DFT results

At the r2SCAN level, a titanium atom occupying a calcium lattice site (Ti(Ca)) in Ca₂AgGa₆Sn in No. 21 (1 out of 6) shows an energy of substitution of 2.7 eV.
According to LDA, a chlorine atom occupying a sulfur lattice site (Cl(S)) (site 3 of 3) in ZrSn₂S₃Se₃ in No. 156 (1 out of 12) (remark: doubtful: it includes the strain energy of another functional's geometry) has an energy of substitution of -0.5 eV.
According to r2SCAN, an iron atom occupying an aluminum lattice site (Fe(Al)) (site 1 of 2) in D022 TaAl₃ (1 out of 27) has an energy of substitution of 0.8 eV.
According to r2SCAN, a manganese atom occupying a ruthenium lattice site (Mn(Ru)) in RuAgO₄ in No. 15 (1 out of 4) (remark: doubtful) has an energy of substitution of -1.9 eV.
At the r²SCAN+D3(BJ) level, a hafnium atom occupying a titanium lattice site (Hf(Ti)) in TiNb₂Ga₄ in No. 139 (1 out of 4) shows an energy of substitution of -0.6 eV.
According to HSE06, a gallium atom occupying a cobalt lattice site (Ga(Co)) (next to 4 Al and 4 Hf) in HfCo₃Al₂ in No. 164 (1 out of 18) (remark: doubtful: it includes the strain energy of another functional's geometry) has an energy of substitution of -0.1 eV.
At the BEEF-vdW level, a mercury atom occupying an aluminum lattice site (Hg(Al)) (4-fold site) in Ba₄CaInAl₅ in No. 187 (1 out of 20) shows an energy of substitution of 0.3 eV.
According to r2SCAN, a zirconium atom occupying a niobium lattice site (Zr(Nb)) (14-fold site) in Nb₃N in No. 62 (1 out of 24) has an energy of substitution of -0.3 eV.
According to SCAN, an indium atom occupying a tin lattice site (In(Sn)) (next to 2 Ge and 2 Si) in Sn₂GeSi₉ in No. 1 (1 out of 4) (remark: doubtful: it includes the strain energy of another functional's geometry) has an energy of substitution of 0.2 eV.
At the HSE06 level, an antimony atom occupying a zinc lattice site (Sb(Zn)) (next to 2 S and 2 Se) in ordered Cd₀.₄Zn₀.₆S₀.₄Se₀.₆ in No. 44 (1 out of 9) (remark: doubtful: it includes the strain energy of another functional's geometry) shows an energy of substitution of 3.4 eV.
According to PBEsol, a silver atom occupying a magnesium lattice site (Ag(Mg)) (next to 4 Mg and 12 Zn) in Mg₃IrZn₈ in No. 156 (1 out of 9) has an energy of substitution of -0.1 eV.
According to HSE06, a tin atom occupying a phosphorus lattice site (Sn(P)) (site 2 of 4) in Ga₆AlP₄As₃ in No. 44 (1 out of 8) (remark: doubtful) has an energy of substitution of 2.2 eV.